{"formula": "Sc₂ZrAl₆ intermetallic", "sg": "P6/mmm", "xc": "PET-MAD-S 1.6 (machine-learned potential)", "shear modulus (Hill average) [GPa]": 65.21, "Young's modulus (Hill average) [GPa]": 156.9, "elastic constant C11 [GPa]": 182.9, "elastic constant C12 [GPa]": 56.50, "elastic constant C13 [GPa]": 48.89, "elastic constant C33 [GPa]": 129.8}
{"formula": "Ag₂SiSe₃", "sg": "P2₁/c", "xc": "PET-OMat-S (machine-learned potential)", "shear modulus (Hill average) [GPa]": 11.95, "Young's modulus (Hill average) [GPa]": 31.51, "Poisson's ratio (Hill average)": 0.319, "longitudinal speed of sound in a polycrystal [km/s]": 2.912, "transverse speed of sound in a polycrystal [km/s]": 1.503, "elastic Debye temperature [K]": 171.0}
{"formula": "barium strontium tin telluride BaSr₃Sn₂Te₆", "sg": "P1", "xc": "PET-MAD-S 1.6 (machine-learned potential)", "shear modulus (Hill average) [GPa]": 19.59, "Young's modulus (Hill average) [GPa]": 48.36, "highest zone-centre vibration of the computed cell [cm⁻¹]": 141.1, "energy of mixing from Ba2SnTe3 and Sr2SnTe3 in the C2/c structure [meV/atom]": 6.748, "Poisson's ratio (Hill average)": 0.234, "longitudinal speed of sound in a polycrystal [km/s]": 3.288}
{"formula": "hafnium aluminum phosphide Hf₄AlP", "sg": "P4/mcc", "xc": "PET-OMAD-S (machine-learned potential)", "shear modulus (Hill average) [GPa]": 67.46, "Young's modulus (Hill average) [GPa]": 169.8, "elastic constant C11 [GPa]": 195.1, "elastic constant C12 [GPa]": 78.92, "elastic constant C13 [GPa]": 82.82, "elastic constant C33 [GPa]": 174.6}
{"formula": "titanium cobalt nickel silicide Ti₂Co₂NiSi₄", "sg": "P3̄m1", "xc": "PET-OMat-S (machine-learned potential)", "shear modulus (Hill average) [GPa]": 63.31, "Young's modulus (Hill average) [GPa]": 166.8, "elastic constant C11 [GPa]": 232.4, "elastic constant C12 [GPa]": 128.6, "elastic constant C13 [GPa]": 100.6, "elastic constant C33 [GPa]": 249.1}
{"formula": "Ti5Nb4", "sg": "Fmmm", "xc": "PET-MAD-S 1.6 (machine-learned potential)", "remark": "doubtful: it relaxed to a cell whose proportions differ from the given one's by over 8%", "shear modulus (Hill average) [GPa]": 17.71, "Young's modulus (Hill average) [GPa]": 50.46, "highest zone-centre vibration of the computed cell [cm⁻¹]": 207.8, "Poisson's ratio (Hill average)": 0.424, "longitudinal speed of sound in a polycrystal [km/s]": 4.600, "transverse speed of sound in a polycrystal [km/s]": 1.666}
{"formula": "Hf₂WPt intermetallic", "sg": "Cmmm", "xc": "PET-OMat-S (machine-learned potential)", "shear modulus (Hill average) [GPa]": 63.03, "Young's modulus (Hill average) [GPa]": 169.2, "elastic constant C11 [GPa]": 245.7, "elastic constant C12 [GPa]": 160.7, "elastic constant C13 [GPa]": 131.1, "elastic constant C33 [GPa]": 266.4}
{"formula": "barium zirconium tin oxide Ba₂ZrSnO₆", "sg": "Fm3̄m", "xc": "GGA-PBEsol", "remark": "doubtful: two programs disagree under PBEsol", "shear modulus (Hill average) [GPa]": 94.84, "Young's modulus (Hill average) [GPa]": 237.3, "Poisson's ratio (Hill average)": 0.251, "longitudinal speed of sound in a polycrystal [km/s]": 6.507, "transverse speed of sound in a polycrystal [km/s]": 3.751, "elastic Debye temperature [K]": 510.8}
{"formula": "Co₂NiPt₂ intermetallic", "sg": "Amm2", "xc": "PET-OMat-S (machine-learned potential)", "shear modulus (Hill average) [GPa]": 90.39, "Young's modulus (Hill average) [GPa]": 232.3, "highest zone-centre vibration of the computed cell [cm⁻¹]": 242.1, "energy of mixing from Co2Pt3 and Co2Ni3 in the I4/mmm structure [meV/atom]": -5.550, "Poisson's ratio (Hill average)": 0.285, "longitudinal speed of sound in a polycrystal [km/s]": 4.550}
{"formula": "Y₆Rh₂Al₅InGe₄", "sg": "Amm2", "xc": "PET-OMAD-S (machine-learned potential)", "shear modulus (Hill average) [GPa]": 61.73, "Young's modulus (Hill average) [GPa]": 150.9, "highest zone-centre vibration of the computed cell [cm⁻¹]": 342.2, "energy of mixing from Y3RhAl3Ge2 and Y3RhIn3Ge2 in the P-62m structure [meV/atom]": 1.325, "Poisson's ratio (Hill average)": 0.222, "longitudinal speed of sound in a polycrystal [km/s]": 5.349}
{"formula": "Mn3Ge", "sg": "R-3m", "xc": "PET-OMat-S (machine-learned potential)", "shear modulus (Hill average) [GPa]": 69.09, "Young's modulus (Hill average) [GPa]": 181.6, "elastic constant C11 [GPa]": 290.2, "elastic constant C12 [GPa]": 112.9, "elastic constant C13 [GPa]": 85.38, "elastic constant C33 [GPa]": 316.6}
{"formula": "strontium calcium gold phosphide SrCaAuP", "sg": "Cm", "xc": "PET-OMat-S (machine-learned potential)", "shear modulus (Hill average) [GPa]": 12.58, "Young's modulus (Hill average) [GPa]": 33.01, "highest zone-centre vibration of the computed cell [cm⁻¹]": 268.1, "energy of mixing from Sr2AuP and Ca2AuP in the R3m structure [meV/atom]": 12.58, "Poisson's ratio (Hill average)": 0.312, "longitudinal speed of sound in a polycrystal [km/s]": 3.056}
{"formula": "Ti₃TaRu₂ intermetallic", "sg": "P4/mmm", "xc": "SevenNet-l3i5 (machine-learned potential)", "shear modulus (Hill average) [GPa]": 43.91, "Young's modulus (Hill average) [GPa]": 122.8, "elastic constant C11 [GPa]": 289.8, "elastic constant C12 [GPa]": 180.3, "elastic constant C13 [GPa]": 160.2, "elastic constant C33 [GPa]": 246.6}
{"formula": "Mn4Co4SiGe3", "sg": "Pm", "xc": "PET-OMat-S (machine-learned potential)", "shear modulus (Hill average) [GPa]": 63.93, "Young's modulus (Hill average) [GPa]": 168.2, "highest zone-centre vibration of the computed cell [cm⁻¹]": 404.3, "energy of mixing from MnCoSi and MnCoGe in the Pnma structure [meV/atom]": 1.568, "Poisson's ratio (Hill average)": 0.316, "longitudinal speed of sound in a polycrystal [km/s]": 5.571}
{"formula": "RuPt7Al8", "sg": "Pm-3m", "xc": "PET-OMat-S (machine-learned potential)", "shear modulus (Hill average) [GPa]": 34.97, "Young's modulus (Hill average) [GPa]": 98.76, "elastic constant C11 [GPa]": 197.6, "elastic constant C12 [GPa]": 181.4, "elastic constant C44 [GPa]": 81.78, "highest zone-centre vibration of the computed cell [cm⁻¹]": 350.4}
{"formula": "YURh₄B₄C₂", "sg": "Cmmm", "xc": "PET-OMat-S (machine-learned potential)", "shear modulus (Hill average) [GPa]": 52.07, "Young's modulus (Hill average) [GPa]": 144.1, "highest zone-centre vibration of the computed cell [cm⁻¹]": 1267, "energy of mixing from URh2B2C and YRh2B2C in the I4/mmm structure [meV/atom]": -4.356, "Poisson's ratio (Hill average)": 0.383, "longitudinal speed of sound in a polycrystal [km/s]": 5.514}
{"formula": "Nb₃VAs₄Te₄", "sg": "C2", "xc": "PET-OMat-S (machine-learned potential)", "shear modulus (Hill average) [GPa]": 59.45, "Young's modulus (Hill average) [GPa]": 144.2, "highest zone-centre vibration of the computed cell [cm⁻¹]": 259.9, "energy of mixing from NbAsTe and VAsTe in the Immm structure [meV/atom]": 7.855, "Poisson's ratio (Hill average)": 0.213, "longitudinal speed of sound in a polycrystal [km/s]": 4.619}
{"formula": "Co₃RhCu₄Al₈ intermetallic", "sg": "Imm2", "xc": "PET-OMat-S (machine-learned potential)", "shear modulus (Hill average) [GPa]": 76.94, "Young's modulus (Hill average) [GPa]": 196.0, "highest zone-centre vibration of the computed cell [cm⁻¹]": 505.3, "energy of mixing from RhCuAl2 and CoCuAl2 in the Cmme structure [meV/atom]": 3.152, "Poisson's ratio (Hill average)": 0.273, "longitudinal speed of sound in a polycrystal [km/s]": 6.368}
{"formula": "Cs2SnBr4I2", "sg": "I4/mmm", "xc": "GGA-PBEsol", "shear modulus (Hill average) [GPa]": 5.56, "Young's modulus (Hill average) [GPa]": 14.26, "elastic constant C11 [GPa]": 18.40, "elastic constant C12 [GPa]": 5.32, "elastic constant C13 [GPa]": 9.03, "elastic constant C33 [GPa]": 14.71}
{"formula": "Ti₂Cu₃Al intermetallic", "sg": "P6₃/mmc", "xc": "MACE-MPA-0 (machine-learned potential)", "shear modulus (Hill average) [GPa]": 58.84, "Young's modulus (Hill average) [GPa]": 153.7, "elastic constant C11 [GPa]": 229.3, "elastic constant C12 [GPa]": 90.74, "elastic constant C13 [GPa]": 86.63, "elastic constant C33 [GPa]": 203.2}
{"formula": "Cs2TlSb", "sg": "P21/m", "xc": "PET-MAD-S 1.6 (machine-learned potential)", "shear modulus (Hill average) [GPa]": 5.43, "Young's modulus (Hill average) [GPa]": 14.02, "Poisson's ratio (Hill average)": 0.291, "longitudinal speed of sound in a polycrystal [km/s]": 1.912, "transverse speed of sound in a polycrystal [km/s]": 1.037, "elastic Debye temperature [K]": 94.34}
{"formula": "CsRbHg3Sn2S8", "sg": "P1", "xc": "GGA-PBEsol", "shear modulus (Hill average) [GPa]": 7.48, "Young's modulus (Hill average) [GPa]": 19.54, "highest zone-centre vibration of the computed cell [cm⁻¹]": 343.8, "energy of mixing from Cs2Hg3Sn2S8 and Rb2Hg3Sn2S8 in the P-1 structure [meV/atom]": 0.490, "Poisson's ratio (Hill average)": 0.306, "longitudinal speed of sound in a polycrystal [km/s]": 2.292}
{"formula": "CsCaInBr6", "sg": "P312", "xc": "PET-OMat-S (machine-learned potential)", "shear modulus (Hill average) [GPa]": 4.03, "Young's modulus (Hill average) [GPa]": 10.67, "elastic constant C11 [GPa]": 20.97, "elastic constant C12 [GPa]": 10.97, "elastic constant C13 [GPa]": 7.16, "elastic constant C33 [GPa]": 9.45}
{"formula": "lithium copper gallium selenide LiCuGa₂Se₄", "sg": "I4̄2m", "xc": "GGA-PBEsol", "shear modulus (Hill average) [GPa]": 23.71, "Young's modulus (Hill average) [GPa]": 62.10, "elastic constant C11 [GPa]": 74.36, "elastic constant C12 [GPa]": 46.23}
{"formula": "oP10-CrB₄", "xc": "MACE-MPA-0 (machine-learned potential)", "shear modulus (Hill average) [GPa]": 233.1, "Young's modulus (Hill average) [GPa]": 565.2, "Poisson's ratio (Hill average)": 0.212, "longitudinal speed of sound in a polycrystal [km/s]": 12.28, "transverse speed of sound in a polycrystal [km/s]": 7.420, "elastic Debye temperature [K]": 1249}
{"formula": "Cd3Hg2S2Se3", "sg": "R3m", "xc": "Stillinger-Weber (force field)", "shear modulus (Hill average) [GPa]": 28.91, "Young's modulus (Hill average) [GPa]": 74.10, "elastic constant C11 [GPa]": 97.44, "elastic constant C12 [GPa]": 36.46, "elastic constant C13 [GPa]": 34.64, "elastic constant C33 [GPa]": 102.8}
{"formula": "MnNi₅ intermetallic", "sg": "P6̄2m", "xc": "MEAM (force field)", "shear modulus (Hill average) [GPa]": 80.76, "Young's modulus (Hill average) [GPa]": 211.4, "elastic constant C11 [GPa]": 305.6, "elastic constant C12 [GPa]": 145.9, "elastic constant C13 [GPa]": 106.0, "elastic constant C33 [GPa]": 332.1}
{"formula": "Sc3PdGe3", "sg": "C2/m", "xc": "MACE-MPA-0 (machine-learned potential)", "shear modulus (Hill average) [GPa]": 51.88, "Young's modulus (Hill average) [GPa]": 131.4, "Poisson's ratio (Hill average)": 0.267, "longitudinal speed of sound in a polycrystal [km/s]": 5.300, "transverse speed of sound in a polycrystal [km/s]": 2.990, "elastic Debye temperature [K]": 372.6}
{"formula": "nickel tin arsenide Ni₈SnAs₂", "sg": "P1̄", "xc": "PET-OMat-S (machine-learned potential)", "shear modulus (Hill average) [GPa]": 40.27, "Young's modulus (Hill average) [GPa]": 111.7, "Poisson's ratio (Hill average)": 0.387, "longitudinal speed of sound in a polycrystal [km/s]": 4.944, "transverse speed of sound in a polycrystal [km/s]": 2.127, "elastic Debye temperature [K]": 308.1}
{"formula": "Hf₃ZrSe₅Te₃", "sg": "Cm", "xc": "rVV10", "shear modulus (Hill average) [GPa]": 19.66, "Young's modulus (Hill average) [GPa]": 48.43, "Poisson's ratio (Hill average)": 0.232}
{"formula": "Ba4GeTeIBr", "sg": "P2/m", "xc": "GGA-PBEsol", "shear modulus (Hill average) [GPa]": 13.09, "Young's modulus (Hill average) [GPa]": 32.86, "energy of mixing from Ba4GeTeI2 and Ba4GeTeBr2 in the P2/m structure [meV/atom]": -6.809, "Poisson's ratio (Hill average)": 0.255, "longitudinal speed of sound in a polycrystal [km/s]": 2.848, "transverse speed of sound in a polycrystal [km/s]": 1.633}
{"formula": "Mg3Y3LuCo2", "sg": "Pm", "xc": "PET-OMat-S (machine-learned potential)", "shear modulus (Hill average) [GPa]": 24.81, "Young's modulus (Hill average) [GPa]": 63.36, "highest zone-centre vibration of the computed cell [cm⁻¹]": 239.0, "energy of mixing from Mg3Y4Co2 and Mg3Lu4Co2 in the P2/m structure [meV/atom]": -2.081, "Poisson's ratio (Hill average)": 0.277, "longitudinal speed of sound in a polycrystal [km/s]": 4.027}